First-principles data

formula  space group  system  functional  calculated energy band gap [eV]  experimental value
CaBaGe2O6  Fm-3m  -  HSE12  2.48  -
Al2GaInSb2As2  Cm  -  DD-PBE0  0.71  -
YHBrI  P63mc  uniaxial [0001] strain of +1%  revTPSS  3.38  -
Ag2Hf  P4/nmm  -  HSE06  0.00  -
LaPd4Zn  Cmmm  -4.5% biaxial strain in the (100) plane  HSE06  0.00  -
BaScAu2  P4/mmm  -  HSE12s+SOC  0.00  -
Ca2SiF8  C2/m  in the unit cell of Sr2SiF8  AM05  6.80  -
Cu4ZrIn  F-43m  -  MS-PBEl  0.00  -
CsK2RbAu2P2  Pm  +2% biaxial strain in the (001) plane, other dimensions held  DD-RSH-CAM  1.91  -
HgMgS2  R-3m  +1% (0001) biaxial strain, out-of-plane dimension fixed  SCAN+rVV10  1.92  -
β-cristobalite SiO2  I-42d  +1.6% biaxial strain in the (001) plane, other dimensions held  HSE06  7.45  unstrained SiO2 (phase not stated): band gap = 9.0 eV (300 K)
TiBaO3  P21/m  -  LC-ωPBE  11.18  TiBaO3 (P4mm): band gap = 3.3 eV
T′-CuLa2O4  I4/mmm  -2% equibiaxial strain in (001)  HSE06  0.00  -
CuVTiTa  Ama2  -  r²SCAN  0.00  -
GaAlInScN4  Cm  -  HSE06  3.07  -
BiCaBaH  P-6m2  -  LDA  0.45  -
Zn4CdSe2Te3  R3m  -  DD-RSH-CAM  1.90  -
ScYCTe  P-6m2  in the unit cell of YScCSe  r²SCAN  0.00  -
As2SeSBr2  Pm  -  HSE03  1.54  -
Co2CaSiP  I4mm  -  HISS  0.00  -
Al2Mn2LaC  P4/mmm  -  GGA-PBEsol  0.00  -
SrLi2S2  P-3m1  in the unit cell of Li2SrSe2  GW (G0W0@r2SCAN)  5.10  -
KCdSbCl6  P312  -  SCAN+rVV10  3.69  -
TiS  Pnma  in the unit cell of TiSe  HSE06  0.00  -